Computed values

| formula | case | functional | remark | result |
|---|---|---|---|---|
| 5-atom palladium cluster adsorbed on the α-cristobalite SiO2(101) surface bearing 2.4 trimethylsiloxy and 2.4 OH groups per nm² | lowest-energy structure lying parallel to the surface | r2SCAN+rVV10 | may include a change of the surface itself; an atom lies within the surface; the flat form isn't level | shortest Pd-Pd distance within the cluster 2.48 Å; shortest distance to a surface H atom 1.73 Å; net Bader charge on the cluster 0.05 e; net Hirshfeld spin moment on the cluster 0.0 μB; adhesion energy against the free cluster frozen in this shape (positive if bound) 3.19 eV |
| Pd_3 cluster on a 1T-PtSe2 monolayer | most stable 3D or vertical isomer | r2SCAN+rVV10 | the heaped form may be barely stable, or a saddle | shortest Pd-Pd distance within the cluster 2.55 Å; shortest distance to a surface Se atom 2.33 Å; net Bader charge on the cluster 0.00 e; net Hirshfeld spin moment on the cluster 1.7 μB; adhesion energy against the free cluster frozen in this shape (positive if bound) 2.75 eV |
| Pd5 cluster on Ir(111) | most stable 3D or vertical isomer | r2SCAN+rVV10 | - | shortest Pd-Pd distance within the cluster 2.62 Å; shortest distance to a surface Ir atom 2.57 Å; net Bader charge on the cluster 0.04 e; net Hirshfeld spin moment on the cluster 0.0 μB; adhesion energy against the free cluster frozen in this shape (positive if bound) 10.95 eV |